DFT results

Crystal; Space group; Case; Theory; Shear modulus [GPa]; Young's modulus [GPa]; measured
LaIrGe; P2_13; -; DFT-r2SCAN; 16.3; 47; -
AlAsO4; Pbcn; -; DFT-r2SCAN; 176.9; 430; -
scheelite LiYF4; -; -; DFT-r2SCAN; 33.8; 90; shear modulus = 32 GPa, Young's modulus = 75 GPa (tetragonal, single crystal, 300 K)
Y3Ni2RhGa3; P-62m; no spin; DFT-r2SCAN; 31; 84; -
Cu3Au-type ZrIr3; -; -; DFT-PBE; 151.4; 383; -
KCaBi; P4/nmm; -; r2SCAN+rVV10; 10; 25; -
NiP2; Pnnm; -; DFT-r2SCAN; 102; 251; -
Li3Ca3AsP2; P-62m; -; DFT-r2SCAN; 43; 101; -
Na3AuSe2; R-3c; -; DFT-r2SCAN; 12.9; 33; -
ErTi3Bi4; Fmmm; -; DFT-PBE; 47; 117; -
RbBiAl2O6; C2/m; -; r2SCAN+rVV10; 31; 81; -
LiGdSn; P-62m; -; DFT-r2SCAN; 36; 89; -
CmB3C3; Pm-3n; -; DFT-r2SCAN; 196.1; 470; -
NbCoSi; Pnma; -; DFT-r2SCAN; 140.9; 352; -
Ge5As4; C2/m; -; DFT-r2SCAN; 15; 38; -
RbNa3Pt2C4; P2_1/m; -; r2SCAN+rVV10; 23; 61; -